Calculations on Mg3Au2Ag2 (10-11) in R-3m, no. 166 (11.7 Å film) with DFT-LDA yield a density of states within about 0.2 eV of the Fermi level of 0.356 states/eV per atom. Calculations on MgNi2Al in P4/mmm with mBEEF yield a density of states within about 0.2 eV of the Fermi level of 0.517 states/eV per atom and a mean Fermi velocity of 5.008 10⁵ m/s. Calculations on Ca2GaSi in Amm2 with HSE yield a density of states within about 0.2 eV of the Fermi level of 0.213 states/eV per atom and a mean Fermi velocity of 6.015 10⁵ m/s. With HSE, we obtain for CaMg2Cu2 (110) in Cmc21, no. 36 (8.1 Å film) a density of states within about 0.2 eV of the Fermi level of 0.448 states/eV per atom. Calculations on Cu4MnTe4 (001) in I-42m, no. 121 (17.7 Å film) with r²SCAN yield a density of states within about 0.2 eV of the Fermi level of 0.477 states/eV per atom, a spin polarisation near the Fermi level of 27.26 % and a largest spin moment on one atom of 3.936 μB. Calculations on HfNb4N5 (100) in I4/m, no. 87 (10.5 Å film) with HSE yield a density of states within about 0.2 eV of the Fermi level of 0.282 states/eV per atom. With DFT-LDA, we obtain for a (101) slab of BaRu2As2 (about 8 Å thick (on the ordered crystal's own axes)) a density of states within about 0.2 eV of the Fermi level of 0.964 states/eV per atom. Calculations on La3Pt3Ge (010) in P-1, no. 2 (10.9 Å film) with HSE yield a density of states within about 0.2 eV of the Fermi level of 0.597 states/eV per atom. With r²SCAN, we obtain for Tc2P3 in C2/m, no. 12 a density of states within about 0.2 eV of the Fermi level of 0.261 states/eV per atom. With HSE, we obtain for CrMn2Si in P4/mmm, no. 123 a density of states within about 0.2 eV of the Fermi level of 0.202 states/eV per atom and a mean Fermi velocity of 4.965 10⁵ m/s. With GGA-PBEsol, we obtain for Fe2Pt (001) in I41/amd, no. 141 (16.9 Å film) a density of states within about 0.2 eV of the Fermi level of 0.986 states/eV per atom and a largest spin moment on one atom of 2.924 μB. With HSE12s, we obtain for a sheet of TaMoSe4 in Pm (2 layers) a density of states within about 0.2 eV of the Fermi level of 0.382 states/eV per atom. With GGA-PBEsol, we obtain for SrAu6Si in R-3m a density of states within about 0.2 eV of the Fermi level of 0.343 states/eV per atom. Calculations on FeIr5 (010) in Cm, no. 8 (4.1 Å film) with r²SCAN yield a density of states within about 0.2 eV of the Fermi level of 0.992 states/eV per atom, a spin polarisation near the Fermi level of -3.80 % and a largest spin moment on one atom of 3.301 μB. Calculations on ScTiSi (001) in P4/nmm, no. 129 (21.5 Å film) with WC yield a density of states within about 0.2 eV of the Fermi level of 0.852 states/eV per atom. Calculations on the (100) surface of NdNiSb2 in P4/nmm (4.3 Å film) with GGA-PBEsol yield a density of states within about 0.2 eV of the Fermi level of 1.380 states/eV per atom, a spin polarisation near the Fermi level of 67.23 % and a largest spin moment on one atom of 3.139 μB. With HSE, we obtain for the (010) surface of Sc2Ru3Al in Cmmm (19.7 Å film) a density of states within about 0.2 eV of the Fermi level of 0.485 states/eV per atom. Calculations on CoCu2 (001) in P2/m, no. 10 (6.2 Å film) with r²SCAN yield a density of states within about 0.2 eV of the Fermi level of 0.492 states/eV per atom, a spin polarisation near the Fermi level of -32.00 % and a largest spin moment on one atom of 1.952 μB. With HSE12s, we obtain for the (001) surface of FePt2 in I4/mmm (11.3 Å film) a density of states within about 0.2 eV of the Fermi level of 0.372 states/eV per atom, a spin polarisation near the Fermi level of -24.62 % and a largest spin moment on one atom of 3.621 μB. With GGA-PBEsol, we obtain for Ti4FeZn in P4/mmm, no. 123 a density of states within about 0.2 eV of the Fermi level of 0.687 states/eV per atom. With vdW-DF-cx, we obtain for RuPt in P4/mmm, no. 123 a density of states within about 0.2 eV of the Fermi level of 1.391 states/eV per atom and a mean Fermi velocity of 4.685 10⁵ m/s. Calculations on Sc2RuSn (110) in P4/mmm, no. 123 (9.1 Å film) with HSE03 (remark: doubtful) yield a density of states within about 0.2 eV of the Fermi level of 0.627 states/eV per atom. With r²SCAN, we obtain for HfGeS in P4/nmm, no. 129 a density of states within about 0.2 eV of the Fermi level of 0.161 states/eV per atom. Calculations on Rh2ZnGe in Fm-3m with r²SCAN yield a density of states within about 0.2 eV of the Fermi level of 0.469 states/eV per atom and a mean Fermi velocity of 4.244 10⁵ m/s.